Crystal & Symmetry & System & Theory & Remark & Result \\
\hline
dissociation of adsorbed CHCHCHCHCCH into adsorbed CHCHCCHCCH and H on Ir(100) & - & - & rev-vdW-DF2 & - & d(C–H) at the transition state for the bond being cleaved 1.39 Å; magnitude of the TS imaginary frequency with the slab atoms held fixed 516 cm⁻¹; net Bader charge of the adsorbate at the transition state -0.75 e; ΔE_ZPE‡ for the forward reaction -0.19 eV \\
vacant Al site close to the coherent, pseudomorphic Al0.5Ga0.5N/GaN(0001) interface & - & 4.1 Å into the Al0.5Ga0.5N from interface 1, the Ga face, (0001), of GaN against Al0.5Ga0.5N, at a site bonded to 4 N, Fermi level at the VBM of GaN, against fcc Al & HISS & one site in one model; the defect moves or rebonds away from this site; a hybrid's energy for a metal is a doubtful reference; not checked against measurements & ΔH_f (q = +2) 8.05 eV \\
Si-H bond of Si(SiH3)F2-H, a cluster model of Si, cleaved in water by HF with H3O⁺ & - & with 3 extra water molecules treated explicitly, 1 mol L⁻¹ preassembled etchant, via an associative pathway & ωB97M-V/C-PCM//B3LYP-D4 & this method missed its lab check; in ωB97M-V/SMD it lies below a neighboring minimum, so is no barrier from that side & ΔG_TS1 referenced to the separate reactants (Si–F bond making and H transfer, T = 25 °C) 49.6 kJ mol⁻¹ \\
an O vacancy near the interface of Al2O3 on Ga-terminated GaAs(001) & - & 4.7 Å into the amorphous Al2O3 from interface 2, the lower cation-terminated (001) face of GaAs against Al2O3, at a site bonded to 4 Al & hybrid DFT (HSE06) & one site in one model & total spin magnetic moment (q = 0) 0.00 μB; smallest Al-Al interatomic distance across the vacant site (charge state 0) 2.64 Å \\
HMe-amd adsorbed on Al/Ru-terminated RuAl(110) & - & HMe-amd: N,N'-dimethylacetamidine & detailed balance with unit sticking on rev-vdW-DF2 & this method missed its lab check on binding energies & desorption rate constant at 200 °C, log10(k/s⁻¹) -1.3; desorption rate constant at 300 °C, log10(k/s⁻¹) 2.4; desorption rate constant at 400 °C, log10(k/s⁻¹) 4.9 \\
O vacancy with added 2 H near the interface of SiO2 on Si(001) (model 3) & - & 0.3 Å from interface 1 on the Si side & TASK & one site in one model; one charge is only metastable; the same calculation in HSE06 missed its lab check & +2/+1 CTL with respect to the VBM of Si -0.01 eV; +2/0 CTL with respect to the VBM of Si -0.94 eV; +1/0 CTL with respect to the VBM of Si -1.88 eV \\
La-doped polar orthorhombic HfO2 (Pca2₁) with La on 12.5% of cation sites and charge-compensating vacancies on 3.12% of O sites & - & (001) epitaxial film, +2% biaxial strain, alloy modeled by one Hf28La4O62 SQS & DFT (r2SCAN) & not checked against measurements; the polar phase is strongly distorted & lattice parameter a 5.395 Å; cell parameter b 5.209 Å; cell length c 5.099 Å \\
ordered GeSe0.25S0.75 & P-1 & Br atom occupying a Se lattice site, atomically ordered alloy & hybrid DFT (HSE06) & this method missed its lab check & (+/−) charge transition level above the VBM 1.48 eV; (+/−) charge transition level below the CBM 0.15 eV \\
acetic acid adsorbed on fluorinated α-Al2O3(0001), with 5.1 terminal F and 5.1 bridging F per nm² & - & molecular adsorbate, areal density 0.73 nm⁻² & rev-vdW-DF2//r2SCAN+rVV10 & not checked against measurements; a bond of the surface opens & electronic adsorption energy ΔE_ads, exothermic negative -1.67 eV \\
GaAs(110) (clean surface) & - & etch step (*As)2(*AsH)GaCl → the surface without it + GaCl(g) (GaCl leaving; once the site has reacted with 1 HCl), in-plane cell area of 1.35 nm² & r2SCAN+rVV10 & not checked against measurements; a spin crossing wasn't calculated; a structure isn't fully relaxed; it's only for a move to another site; the saddle may be that of another motion & activation barrier 2.67 eV; activation energy of the reverse reaction starting from the adsorbed products 0.95 eV \\
reaction Si2Cl6* → SiCl2SiCl3* + Cl* on Ni-terminated δ-Ni2Si(100) (axes b < a < c) precovered with 3.8 Cl per nm² & - & A = 1.05 nm² & RPBE//rev-vdW-DF2 & the layer rearranges into a higher form than its reference, and a lower one may exist; DFT didn't follow the whole path; the clean surface's value is doubtful & difference in gas-referenced transition-state energy between the covered and clean surfaces (covered − clean) 0.63 eV \\
amorphous InZnO_x (In/Zn = 1/3) & - & Zn atom (bonded to 5 O; to 4 O without the defect; 2.67 Å from the defect) at interstitial H (charge -1; as a hydroxyl; nearest metals Zn at 2.5 Å, Zn at 2.6 Å, Zn at 2.7 Å, Zn at 2.7 Å and Zn at 2.8 Å) & HSE06 on r2SCAN geometries & such values missed their lab check; a learned potential made the glass; it may ionize in a larger cell; metals trap two of the electrons, and in HSE06 such forms are almost never as stable as charge +1; includes a lasting rearrangement of the glass & C_Q (e²qQ/h) of ⁶⁷Zn -33.7 MHz \\
*CHOH → *CH + *OH on the Al-terminated (10-11) facet of Ni2Al3 & - & - & RPBE//rev-vdW-DF2 & not checked against measurements & ΔE_rxn (species adsorbed separately) -2.73 eV \\
Ge-O bond cleavage in Ge(OH)3-OGe(OH)3 by (COOH)2(aq), with Ge(OH)3-OGe(OH)3 as a model cluster for GeO2 & - & with 3 extra explicit water molecules and 1 M etchant, via an associative route & r2SCAN-D4/SMD//B3LYP-D4 & this method missed its lab check; the change with temperature is unreliable & lg(k/s⁻¹) per bond from Eyring theory at 80 °C and c(etchant) = 1 mol/L 4.5 \\
aluminum arsenide (AlAs) & - & interstitial P, [defect] = 1×10²⁰ cm⁻³, q = -1, ignoring scattering from mobile carriers & r2SCAN + T-matrix and Boltzmann transport & this method missed its lab check on dopants that give free carriers; the defect's scattering is probably a little low & κ_L (300 K, massless defect, IFC perturbation only) 32.4 W/(m K) \\
Ge diffusion along the Σ5 (310)[001] symmetric tilt grain boundary in fcc Au & - & - & RPBE & the same calculation in r2SCAN missed its lab check & minimum Q_gb plus segregation energy, relative to lattice diffusion -0.45 eV \\
amorphous InGaO_x (In/Ga = 1/1) & - & O atom (neighbours Ga at 1.91 Å (which has 4 O), Ga at 1.97 Å (5 O), In at 2.11 Å (5 O)), quenched structure 7, no defects & r2SCAN ΔSCF & not checked against measurements; a learned potential made the glass & O 1s core-level binding energy shift relative to the O average in the defect-free film -0.37 eV \\
Te on S's site in free-standing monolayer MoSSe (Janus 2H) & - & - & hybrid DFT (HSE06) & such sites, shapes and spins missed their lab check & M_tot (spin only, q = 0) 0.0 μB; nearest-neighbor distance of the Te atom (to Mo) in the 0 charge state 2.70 Å; atomic charge of Te by Bader partitioning, total charge 0 -0.13 e \\
aqueous H2O2 oxidation of Si–H in SiF3-H with F⁻ present & - & 3 extra explicit H2O, preassociated etchant at 1 mol/L, multistep oxidation & PBE0-D3(BJ)/SMD//B3LYP-D4 & this method missed its lab check & Gibbs free energy barrier at 25 °C (largest rise from the reactants or any preceding minimum, including off-path minima) 66.2 kJ mol⁻¹; log10 of the per-bond transition state theory rate in s⁻¹ at 25 °C with 1 M preformed etchant complex 1.2 \\
SiHMe3 adsorbed on GaN(0001), with OH on three in four of the top Ga atoms and H2O on the rest & - & molecular adsorbate, areal density 0.95 nm⁻² & HSE06-D3//r2SCAN+rVV10 & not checked against measurements; the slab has an unscreened polarization field; the surface is metastable, as it has a lower form & electronic adsorption energy ΔE_ads, exothermic negative -0.40 eV \\
Ga7AlAs8 & F-43m & Co on Al's site, an ordered alloy & hybrid DFT (HSE06) & - & closest cobalt–arsenic distance, charge state 0 2.39 Å; Δr(Co) from the lattice site, q = 0 0.02 Å; closest cobalt–arsenic distance, charge state -1 2.41 Å; Δr(Co) from the lattice site, q = -1 0.02 Å \\
amorphous InZnO_x (In/Zn = 1/1) & - & O atom (bonded to 1 In and 2 Zn at 1.93 to 2.05 Å), quenched structure 6, no defects & HSE06 on r2SCAN geometries & such values missed their lab check; a learned potential made the glass & NQCC C_Q for ¹⁷O -2.22 MHz \\
ScF3(100) at its sixfold site & - & reaction ScI2* + F* + SiI4(g) → ScI3* + SiFI3(g) at a top Sc atom (originally bonded to 6 F), 1.62 nm² cell & RPBE//r2SCAN+rVV10 & not checked against measurements; a state may be metastable & ΔE_rxn for the ligand-uptake step 1.18 eV \\
amorphous HfO2 with a surface fluorine density of 6.7 nm⁻² & - & O atom (in CHO2; bonded to C, and to Hf of the surface; one of 2 alike) of reacted HCOOH (split into CHO2 (on Hf) and H (on O)), coverage = 0.84/nm2 & r2SCAN ΔSCF on r2SCAN+rVV10 geometries & its lab check passed, but had no case like this; one small patch, and a learned potential made the glass; the surface is metastable, as it has a lower form; other products may be lower & O 1s core ionization energy (relative to the vacuum level of the surface with no adsorbate, calibrated using one experimental peak) 537.48 eV; ΔBE(O 1s) vs. the substrate peak 1.85 eV; O 1s core-level shift excluding final-state screening, relative to the same line of the substrate 0.74 eV; final-state (screening) contribution to the O 1s binding energy shift from the substrate line 1.11 eV \\
ZnTe & F-43m & P on Te's site next to a vacancy of Te, in its lowest form at each charge & DD-r2SCAN & not checked against measurements & relaxation volume for q = +1, E_F at the VBM 5.5 Å^3; charge-state +1 relaxation volume, Fermi level pinned to the conduction band edge 22.4 Å^3; lower bound over defect orientations of the formation energy change per unit tensile biaxial strain in the (001) plane, charge +1, Fermi level at VBM -25 meV/%; biaxial strain coefficient of the defect formation energy ((001) plane, tensile positive), highest value over all orientations, charge state +1, Fermi energy at the valence-band edge -11 meV/%; strain sensitivity of the defect formation energy under [110] uniaxial tensile stress, signed minimum over orientations (q = +1, Fermi level at VBM) -19 meV/%; max. dE_f/dε over orientations (uniaxial stress ∥ [110], tensile ε > 0, q = +1, E_F = E_VBM) -6 meV/% \\
reaction Ru(C6H6)(tmm)* → Ru(CH2C(CH)CH2)(C6H6)* + H* on Ru(0001) precovered with 10.1 O per nm² & - & 1.59 nm² cell, tmm: trimethylenemethane & harmonic transition-state theory on RPBE//rev-vdW-DF2 & any barrier to entering the layer is left out; may be too fast, as any rise to the separated fragments isn't counted & common logarithm of the reaction probability per surface collision from the gas phase at 300 °C, layer blocking not included -19.5 \\
cobalt (Co) & P63/mmc & freestanding 1.1-nm-thick (11-20)-oriented thin film, thickness of 9 atomic planes & RPBE on rescaled PBEsol geometries & not checked against measurements & per-atom excess energy E_exc vs. bulk (0 K) 0.267 eV/atom; energy relative to bulk, normalised to the nominal surface area (T = 0 K) 2.18 J m-2 \\
H interstitial near the amorphous ZrO2/amorphous Al2O3 interface & - & on the a-ZrO2 side, 4.2 Å from interface 2, bonds: 1 O at charge +1, 2 Zr at charge -2 & HISS & one site in one model; the same calculation in HSE06 missed its lab check & (+1/-1) charge transition level above the VBM of amorphous ZrO2 4.13 eV \\
rhombohedral BTO & - & W atom occupying a Ti lattice site & hybrid DFT (HSE06) & - & emission linewidth at 300 K for hole capture by the +1 charge state 0.73 eV \\
reaction Co(tmeda)Cl2* → Co(CH3N(CH3)CH2CHN(CH3)CH3)Cl2* + H* on Si-terminated CoSi2(111) precovered with 5.4 CH3 per nm² & - & 1.49 nm² cell, tmeda: tetramethylethylenediamine & rev-vdW-DF2 & this method missed its lab check on clean surfaces' barriers; the surface itself rearranges; any barrier to entering the layer is left out; only an estimate, as no saddle converged & TS energy vs. gas-phase reactant -1.08 eV \\
initially clean m-WO3(001) with substitutional S_O at an areal density of 1.8 nm⁻² & - & cell area 1.08 nm² & r2SCAN+rVV10 & from a provisional projection & mean S-W ICOHP for added S bonded to 1 W -8.50 eV; mean S-W bond order (ICOBI) for added S bonded to 1 W 2.01 \\
hydroxylated α-cristobalite SiO2(101) with 4.9 single silanols per nm² & - & reaction O-InEt2* + O3 → O-InEt(OOOEt)* (oxidant's insertion; following O-H* + InEt3 → O-InEt2* + C2H6; the grafted In is bonded to one O and one OH of the surface), surface supercell of 1.63 nm² & RPBE//r2SCAN+rVV10 & not checked against measurements; an electron probably moves on adsorption; its electronic state is in doubt; one determinant describes ozone poorly; the surface has already gained unpaired spins & barrier height referenced to the adsorbed state 0.14 eV \\